DFT results

Within LAK with a full core hole on r²SCAN geometries, a hydroxyl's O at interstitial H (charge +1) in amorphous In-Ga-Zn oxide (In:Ga:Zn = 10:1:1) (remark: such values missed their lab check; a learned potential made the glass; some sites aren't minima in HSE06; some sites include a lasting rearrangement of the glass) is found to have a shift of the onset of the O K-edge absorption (relative to the same atom without the defect, mean over the 6 sites where it's bonded to 2 In) of 1.97 eV, a shift of the onset of the O K-edge absorption (relative to the same atom without the defect, mean over the 7 sites where it's bonded to 2 In and 1 Zn) of 2.20 eV, a shift of the onset of the O K-edge absorption (relative to the same atom without the defect, mean over the 13 sites where it's bonded to 3 In) of 2.05 eV, a shift of the centroid of the O K-edge absorption (relative to the same atom without the defect, mean over 28 sites) of 1.02 eV, a shift of the centroid of the O K-edge absorption (relative to the same atom without the defect, lowest of 28 sites) of 0.63 eV and a shift of the centroid of the O K-edge absorption (relative to the same atom without the defect, highest of 28 sites) of 1.61 eV.

An O atom (neighbours Zn at 2.02 Å (which has 4 O), Zn at 2.02 Å (4 O), Zn at 2.05 Å (4 O), In at 2.15 Å (5 O); 1.66 Å from the defect) at an O vacancy (charge +2; the missing O was bonded to 1 In and 3 Zn; nearest metals Zn at 1.8 Å, In at 2.5 Å, Zn at 2.5 Å, Zn at 2.6 Å and In at 3.3 Å) in amorphous indium-zinc oxide (1:2 In:Zn) was studied in r²SCAN with half a core hole (remark: such values missed their lab check; a learned potential made the glass; includes a lasting rearrangement of the glass), where its shift of the onset of the O K-edge absorption (relative to the same atom without the defect) equals -0.39 eV and its shift of the centroid of the O K-edge absorption (relative to the same atom without the defect) equals -0.28 eV.

Within r²SCAN with half a core hole, an O atom (neighbours In at 2.02 Å (which has 5 O), In at 2.05 Å (5 O), In at 2.19 Å (6 O); 2.14 Å from the defect) at an O vacancy (charge +2; the missing O was bonded to 4 In; nearest metals In at 2.3 Å, In at 2.3 Å, In at 2.5 Å, In at 2.7 Å and Ga at 3.8 Å) in amorphous indium-gallium oxide (2:1 In:Ga) (remark: such values missed their lab check; a learned potential made the glass) is found to have a shift of the onset of the O K-edge absorption (relative to the same atom without the defect) of -0.91 eV and a shift of the centroid of the O K-edge absorption (relative to the same atom without the defect) of -0.18 eV.

Within r²SCAN with half a core hole, an O atom (neighbours Ga at 1.82 Å (which has 4 O), In at 2.11 Å (5 O), In at 2.12 Å (6 O); 2.75 Å from the defect) at an O vacancy (charge +2; the missing O was bonded to 1 In and 2 Ga; nearest metals In at 2.2 Å, Ga at 2.4 Å, Ga at 3.2 Å, In at 3.7 Å and Ga at 3.8 Å) in amorphous mixed oxide of indium, gallium and zinc in the atomic proportions 3:2:1 (remark: such values missed their lab check; a learned potential made the glass) is found to have a shift of the onset of the O K-edge absorption (relative to the same atom without the defect) of 0.28 eV and a shift of the centroid of the O K-edge absorption (relative to the same atom without the defect) of -0.16 eV.